Relaxed structures from a DFT study of a free-standing 3.21 nm thick (001) film of Al3Ti (I4/mmm); D022 structure, 15 atomic layers, both faces Al-terminated

They can include metastable forms, forms that only their symmetry keeps from distorting, and reference structures, such as a clean host or a free molecule. Many lattices were held, and may come from another functional.

A film (23 Al and 7 Ti atoms), relaxed in PBEsol:
30
Lattice="3.8223 0 0 0 3.8223 0 0 0 44.9" pbc="T T F"
Al 1.911 0 7.582
Al 0 1.911 7.582
Ti 0 0 9.57
Al 1.911 1.911 9.685
Al 1.911 0 11.737
Al 0 1.911 11.737
Al 0 0 13.9
Ti 1.911 1.911 13.861
Al 1.911 0 16.014
Al 0 1.911 16.014
Ti 0 0 18.153
Al 1.911 1.911 18.162
Al 1.911 0 20.304
Al 0 1.911 20.304
Al 0 0 22.45
Ti 1.911 1.911 22.45
Al 1.911 0 24.596
Al 0 1.911 24.596
Ti 0 0 26.747
Al 1.911 1.911 26.738
Al 1.911 0 28.886
Al 0 1.911 28.886
Al 0 0 31
Ti 1.911 1.911 31.039
Al 1.911 0 33.163
Al 0 1.911 33.163
Al 1.911 1.911 35.215
Ti 0 0 35.33
Al 1.911 0 37.318
Al 0 1.911 37.318

A film (23 Al and 7 Ti atoms), relaxed in r2SCAN:
30
Lattice="3.8223 0 0 0 3.8223 0 0 0 44.9" pbc="T T F"
Al 1.911 0 7.584
Al 0 1.911 7.584
Ti 0 0 9.569
Al 1.911 1.911 9.686
Al 1.911 0 11.737
Al 0 1.911 11.737
Al 0 0 13.902
Ti 1.911 1.911 13.86
Al 1.911 0 16.015
Al 0 1.911 16.015
Ti 0 0 18.154
Al 1.911 1.911 18.163
Al 1.911 0 20.304
Al 0 1.911 20.304
Al 0 0 22.45
Ti 1.911 1.911 22.45
Al 1.911 0 24.596
Al 0 1.911 24.596
Ti 0 0 26.746
Al 1.911 1.911 26.737
Al 1.911 0 28.885
Al 0 1.911 28.885
Al 0 0 30.998
Ti 1.911 1.911 31.04
Al 1.911 0 33.163
Al 0 1.911 33.163
Al 1.911 1.911 35.214
Ti 0 0 35.331
Al 1.911 0 37.316
Al 0 1.911 37.316
